We ran r2SCAN on AgNi2In [P63/mmc] and found that its crystal density is 9.358 g/cm3, its ⟨d_NN⟩ is 2.490 angstrom, its cell length a is 4.285 angstrom, its c is 7.588 angstrom and its avg. NN distance at the Ag site (6 neighbors) is 2.571 angstrom.
We ran r2SCAN on Mg6Zn3Cd [Cm] and found that its crystal density is 3.781 g/cm3, its ⟨d_NN⟩ is 2.685 angstrom, its cell length a is 7.157 angstrom, its unit cell dimension b is 7.928 angstrom, its c is 7.172 angstrom and its angle between the a and c axes of the conventional cell is 101.3 degrees.
When InGa2BAs4 [Pmm2] is calculated with r2SCAN, the crystal density is 5.427 g/cm3, the ⟨d_NN⟩ is 2.372 angstrom, the cell length a is 3.889 angstrom, the unit cell dimension b is 3.889 angstrom, the c is 11.43 angstrom and the avg. NN distance at the B site (4 neighbors) is 2.238 angstrom.
When Y₂Pt₃PdAl₂ [P3m1, No. 156] is calculated with r2SCAN, the crystal density is 10.28 g/cm3, the ⟨d_NN⟩ is 2.681 angstrom, the cell length a is 4.318 angstrom, the c is 9.242 angstrom and the avg. NN distance at the Al site (6 neighbors) is 2.603 angstrom.
We ran r²SCAN+D3(BJ) on Al4SeS3H4 [P1] and found that its crystal density is 2.039 g/cm3, its ⟨d_NN⟩ is 1.797 angstrom, its cell length a is 3.604 angstrom, its unit cell dimension b is 6.235 angstrom, its avg. distance from Se to its 3 NNs is 2.418 angstrom and its avg. distance from S to its 3 NNs is 2.314 angstrom.
When Ba₂AgAuO₄ [C2/m, No. 12] is calculated with r2SCAN, the crystal density is 7.436 g/cm3, the ⟨d_NN⟩ is 2.188 angstrom, the cell length a is 7.364 angstrom, the unit cell dimension b is 10.17 angstrom, the c is 3.838 angstrom and the angle between the a and c axes of the conventional cell is 90.18 degrees.
When Sr₃Ca₃Pt₃AgAu₂ [C2, No. 5] is calculated with r2SCAN, the crystal density is 7.806 g/cm3, the ⟨d_NN⟩ is 2.959 angstrom, the cell length a is 9.955 angstrom, the unit cell dimension b is 11.15 angstrom, the c is 6.125 angstrom and the angle between the a and c axes of the conventional cell is 113.1 degrees.
We ran r2SCAN on Fe₈Co₂AlSn [I4/mmm, No. 139] and found that its crystal density is 7.885 g/cm3, its ⟨d_NN⟩ is 2.499 angstrom, its cell length a is 4.214 angstrom, its c is 16.85 angstrom and its avg. NN distance at the Al site (14 neighbors) is 2.752 angstrom.
When CSi₂ [P2/m, No. 10] is calculated with r2SCAN, the crystal density is 2.924 g/cm3, the ⟨d_NN⟩ is 1.880 angstrom, the cell length a is 5.689 angstrom, the unit cell dimension b is 3.143 angstrom, the c is 8.684 angstrom and the angle between the a and c axes of the conventional cell is 94.07 degrees.
We ran r2SCAN on LiHgSBr [P3m1, No. 156] and found that its crystal density is 5.090 g/cm3, its ⟨d_NN⟩ is 2.501 angstrom, its cell length a is 4.227 angstrom, its c is 6.736 angstrom and its avg. NN distance at the Hg site (4 neighbors) is 2.620 angstrom.
We ran PBEsol on nickel metaphosphate (NiP₂O₆) [C2/m, No. 12] (remark: doubtful) and found that its crystal density is 3.259 g/cm3, its c is 8.532 angstrom and its angle between the a and c axes of the conventional cell is 93.71 degrees.
We ran r2SCAN on cubic perovskite cesium cadmium chloride (+3% (001) biaxial strain) and found that its crystal density is 3.855 g/cm3, its ⟨d_NN⟩ is 2.864 angstrom, its shortest Cl nearest-neighbour distance is 2.581 angstrom, its longest Cl–X distance (X = first-shell neighbor) is 2.709 angstrom and its (001) out-of-plane strain is -1.861 %. Measurements on unstrained CsCdCl3 (P63/mmc) find a density of 3.96 g/cm³ (single crystal, measured density).
We ran HSE06 on AlGa₃N₄ [Amm2, No. 38] and found that its crystal density is 5.220 g/cm3, its ⟨d_NN⟩ is 1.903 angstrom, its cell length a is 3.162 angstrom, its unit cell dimension b is 7.717 angstrom, its c is 7.619 angstrom and its avg. distance from Ga to its 4 NNs is 1.945 angstrom.
We ran r2SCAN on ScRuNiSn [F-43m] and found that its crystal density is 8.550 g/cm3, its ⟨d_NN⟩ is 2.732 angstrom, its cell length a is 6.310 angstrom and its avg. NN distance at the Ru site (8 neighbors) is 2.732 angstrom.
We ran PBEsol on CoS [F-43m] and found that its crystal density is 5.175 g/cm3, its ⟨d_NN⟩ is 2.117 angstrom, its cell length a is 4.888 angstrom and its avg. NN distance at the Co site (4 neighbors) is 2.117 angstrom. In experiments on CoS (P63/mmc), the density is 5.95 g/cm³.
When Hf₂WNi [P4/mmm, No. 123] is calculated with r2SCAN, the crystal density is 14.52 g/cm3, the ⟨d_NN⟩ is 2.806 angstrom, the cell length a is 3.266 angstrom, the c is 6.428 angstrom and the avg. NN distance at the Hf site (14 neighbors) is 3.000 angstrom.